Simulation summary

[optB88-vdW] Ta3Sn (space group Pm-3n): DOS within ~0.4 eV of E_F = 1.039 states/eV per atom
[LDA] 2H-Si(10-11) surface, H-passivated thin film, t = 13.2 Å (remark: doubtful: it includes the strain energy of another functional's geometry): surface formation energy with respect to the bulk and H2 molecules = 0.221 J/m2
[r²SCAN] Cu2HgSiS4 (space group Pmn21), Mo substituting for Si, 1 in 4: total magnetization of the cell = 2 μB
[r2SCAN+D3(BJ)+SOC] Ti-Bi compound Ti3Bi (space group I4/mcm): DOS within ~0.4 eV of E_F = 1.000 states/eV per atom
[GGA-PBEsol] Rb6Zr3S2F16 (space group P1), intermediate defect pair: computed largest energy gap near the Fermi level = 2.644 eV, computed occupied-unoccupied gap = 2.644 eV
[r²SCAN] Sc2TiVO6 (scandium titanium vanadium oxide) (space group R3) (remark: not the ground state): formation enthalpy = -3.40 eV atom⁻¹
[r²SCAN] Sc-Fe compound Sc5Fe (space group C2/m), (100) surface, 5.1-Å-thick slab: mean nearest-neighbor separation = 2.767 Å, slab thickness between the outermost nuclei = 2.955 Å, shortest nearest-neighbor distance = 2.681 Å
[r2SCAN+SOC] HfNbN2 (hafnium niobium nitride) (space group Pbcm), (100) surface, 12.2-Å-thick slab: DOS within ~0.2 eV of E_F = 0.420 states/eV per atom
[N12] Rb2CuTaSe4 (rubidium copper tantalum selenide) (space group P-1), Cu-site Cd (CdCu), substituted fraction x = 1/4: total magnetization of the cell = 0.998 μB, maximum spin magnetic moment on a single atom = 0.217 μB
[GGA-PBEsol] ordered AgZnAl0.25Ga0.75Te3 (space group P1): formation enthalpy = -0.28 eV atom⁻¹
[r²SCAN] K2H2FeOF5 (space group C2/c), Cs substituting for K, 1 in 8: total magnetization of the cell = 20 μB, maximum spin magnetic moment on a single atom = 4.147 μB
[r2SCAN+D3(BJ)] Nb9Bi2S16 (niobium bismuth sulfide) (space group C2/m), pair in the far arrangement: DOS within ~0.4 eV of E_F = 0.476 states/eV per atom, pairwise interaction energy ΔE_int (positive = repulsive) = 0.135 eV
[GGA-PBEsol] In2CoNiSb2 (indium cobalt nickel antimonide) (space group R3m), (11-20) surface, 6.5-Å-thick slab: E_surf = 0.90 J/m2
[PBEsol+DMFT] Rh-Ag compound RhAg7 (space group Fm-3m): largest long-lived d-shell local moment in the paramagnetic state = 0.152 μB, maximum equal-time d-shell moment = 1.152 μB
[GGA-PBEsol] Ti-Mo compound TiMo8 (space group I4/mmm): DOS within ~0.2 eV of E_F = 0.534 states/eV per atom, Voigt–Reuss–Hill shear modulus = 114.8 GPa, Young's modulus (Voigt–Reuss–Hill average) = 300.2 GPa, second-order elastic constant C11 = 457.1 GPa, second-order elastic constant C12 = 158.2 GPa, second-order elastic constant C13 = 158.5 GPa
[BEEF-vdW] Sr-Mg-Zn compound Sr5MgZn2 (space group Fmmm), Sr-site Zr (ZrSr) (9-fold site), substituted fraction x = 1/20: DOS within ~0.4 eV of E_F = 1.102 states/eV per atom
[GGA-PBEsol] La-Sc-Zn compound La3ScZn4 (space group P4/mmm), neutral Zn-on-La antisite defect (ZnLa) (12-fold site), supercell size: 32 atoms: DOS within ~0.4 eV of E_F = 0.937 states/eV per atom
[GGA-PBEsol] Nb-Ir-Co compound NbIrCo (space group P63/mmc), (11-20) surface, 8.4-Å-thick slab: vacuum work function = 4.72 eV
[BEEF-vdW] UPt2Si2 (uranium platinum silicide) (space group Fmmm), U-site Lu (LuU), substituted fraction x = 1/6 (remark: doubtful: it includes the strain energy of another functional's geometry): substitutional energy = -0.65 eV
[BEEF-vdW] IrRh2Co2Ni3 (space group Fmmm) (remark: doubtful: it includes the strain energy of another functional's geometry): formation enthalpy = 0.04 eV atom⁻¹
[MS-PBEl] Ti-Rh compound Ti5Rh (space group P4/mmm): DOS within ~0.4 eV of E_F = 1.215 states/eV per atom
[HSE] OsCd2C6N6 (space group P-31m), neutral N vacancy, 30-atom cell: computed largest energy gap near the Fermi level = 1.488 eV, computed occupied-unoccupied gap = 1.388 eV, total magnetization of the cell = 1 μB, maximum spin magnetic moment on a single atom = 0.335 μB
[optB88-vdW] Pt2B (platinum boride) (space group P63/mmc), Pt-site Ti (TiPt), substituted fraction x = 1/16: DOS within ~0.4 eV of E_F = 0.507 states/eV per atom
[r²SCAN] Y-Cu-Pd-Ga compound Y3Cu2Pd2Ga4 (space group Cm): computed energy band gap = 0.00 eV